Calculated properties

Cu$_{2}$HfP$_{2}$ (No. 164) by r²SCAN -> electronic DOS in a window of about ±0.4 eV centered on the Fermi energy 0.131 states/eV per atom
KAuSe (No. 63), Hg replacing Au ($\mathrm{Hg_{Au}}$), on 1 of 8 sublattice sites by r²SCAN -> total spin magnetic moment of the cell 1 μ_B, largest local spin magnetic moment μ$_{spin}$ 0.213 μ_B
ordered Mg$_{0.25}$Hg$_{0.25}$Zn$_{0.125}$Cd$_{0.375}$S (No. 6) by r²SCAN -> cell volume per atom 24.1 Å3/atom
Hf$_{4}$CN$_{3}$ (110) (No. 123), d$_{slab}$ = 6.8 Å by HSE06 (remark: doubtful: it includes the strain energy of another functional's geometry) -> surface energy σ 1.60 J m-2
PdNiF6 (R-3), (11-20) surface, 4.9 Å film by r²SCAN -> net magnetic moment μ 0.25 Bohr magnetons per atom
Ba3La4O9 (R3), P substituting for O (site 3 of 3), 1 in 18 by PBEsol -> total spin magnetic moment of the cell 1 μ_B, largest local spin magnetic moment μ$_{spin}$ 0.582 μ_B
Heusler FeCo2Ge (Fm-3m), Al substituting for Co, 1 in 16 by BEEF-vdW -> electronic DOS in a window of about ±0.4 eV centered on the Fermi energy 1.034 states/eV per atom, spin polarization ratio near the Fermi energy -65.44 %, total spin magnetic moment of the cell 42.73 μ_B, largest local spin magnetic moment μ$_{spin}$ 2.872 μ_B
zeta′-Au$_{5}$Sn, Fe replacing Sn ($\mathrm{Fe_{Sn}}$), on 1 of 4 sublattice sites by HSE12 (remark: doubtful) -> electronic DOS in a window of about ±0.4 eV centered on the Fermi energy 0.250 states/eV per atom, total spin magnetic moment of the cell 3.853 μ_B
Y$_{2}$ScAlO$_{6}$ (010) (No. 14), d$_{slab}$ = 8.3 Å by HSE12 -> calculated E$_{gap}$ 5.30 eV
ordered InTe$_{0.125}$S$_{0.25}$Se$_{0.625}$ (No. 6) by r²SCAN+D4 -> calculated E$_{g}$^dir 0.925 eV
CsAcS$_{2}$ (11-20) (No. 166), d$_{slab}$ = 4.4 Å by HSE06 -> calculated E$_{g}$^dir 3.411 eV
PtCoGe (No. 156) by SevenNet-l3i5 (machine-learned potential) -> formation enthalpy -0.21 eV/atom
Chevrel-phase YMo$_{6}$S$_{8}$ by HSE06 -> electronic DOS in a window of about ±0.4 eV centered on the Fermi energy 0.303 states/eV per atom
BaLaPd$_{2}$Sb$_{2}$ (11-20) (No. 164), d$_{slab}$ = 6.8 Å by HSE06 -> calculated E$_{gap}$ 0.00 eV
ZrRuAl (No. 189) by r²SCAN -> unit cell dimension a 7.289 angstrom, unit-cell parameter c 3.322 angstrom, ρ 7.147 g/cm3, average nearest-neighbor distance ⟨d$_{NN}$⟩ 2.662 angstrom, smallest interatomic separation 2.551 angstrom
La$_{6}$InPb$_{2}$ (No. 189) by PET-OMAD-S (machine-learned potential) -> cell volume per atom 32.9 Å3/atom
CsKZnSn (Ama2), neutral Sn vacancy, 32-atom cell, from the pure elements by LDA (remark: doubtful: it includes the strain energy of another functional's geometry) -> ΔE$_{f}$ 1.85 eV
La5Ge2Te (Fmmm), neutral Ge-on-Te antisite, 32-atom cell by r²SCAN -> electronic DOS in a window of about ±0.4 eV centered on the Fermi energy 1.039 states/eV per atom
Ba8AuN2 (#12) by PBEsol -> compression modulus 8 GPa
YOs$_{2}$Si$_{2}$ (No. 139), neutral Os interstitial ($\mathrm{Os_{i}}$), calculated in a cell of 25 atoms by PBEsol -> electronic DOS in a window of about ±0.4 eV centered on the Fermi energy 0.550 states/eV per atom
chalcostibite CuSbS$_{2}$, C replacing S ($\mathrm{C_{S}}$) (3-fold site), on 1 of 16 sublattice sites by HSE06 -> substitutional energy 5.15 eV
FeCoAs4 (P2/m), neutral As vacancy (next to 1 As, 2 Co and 1 Fe), 24-atom cell by PBEsol+DMFT -> largest long-lived d-shell local moment in the paramagnetic state 0.784 μ_B, highest instantaneous on-site magnetic moment of the d electrons 1.744 μ_B
CsSnS$_{3}$ (110) (No. 2), d$_{slab}$ = 7.2 Å by PBEsol -> electron affinity (EA) 3.09 eV
rhombohedral BiFeO$_{3}$ by SCAN+rVV10 -> largest local spin magnetic moment μ$_{spin}$ 3.952 μ_B; vs lab value: ordered moment = 3.8 μB (for Fe, approximate)
SbBO$_{3}$ (No. 2), 2D sheet, number of layers: 4 by rev-vdW-DF2 -> ionisation energy 5.94 eV
Ba4SnF10 (I4/m), (101) surface, 10.3 Å film by vdW-DF-cx (remark: doubtful: it includes the strain energy of another functional's geometry) -> surface energy σ 0.86 J m-2
MnHfAs$_{2}$O$_{8}$ (No. 119) by r²SCAN (remark: not the ground state) -> largest local spin magnetic moment μ$_{spin}$ 4.441 μ_B
Ru2Ni3CuAl6 (P4mm), neutral Ru vacancy (site 2 of 2), 48-atom cell by r²SCAN+SOC -> electronic DOS in a window of about ±0.4 eV centered on the Fermi energy 0.374 states/eV per atom
CoPd$_{3}$Ni$_{4}$ (100) (No. 139), d$_{slab}$ = 5.5 Å by r²SCAN -> average nearest-neighbor distance ⟨d$_{NN}$⟩ 2.490 angstrom, slab thickness d between the centres of the outermost atoms 3.904 angstrom, smallest interatomic separation 2.394 angstrom
Sc2SbSe (Pnma), (100) surface, 10.2 Å film by HSE06 -> work function 4.22 eV
CsRb3Te2Cl8Br4 (P-4m2) by PBEsol -> m$_{e}$* 0.49 mₑ
VAu3 (I4/mmm), Ni substituting for Au (site 1 of 2), 1 in 24 by PBEsol -> electronic DOS in a window of about ±0.4 eV centered on the Fermi energy 0.906 states/eV per atom, spin polarization ratio near the Fermi energy -2.74 %, total spin magnetic moment of the cell 0.404 μ_B, largest local spin magnetic moment μ$_{spin}$ 2.228 μ_B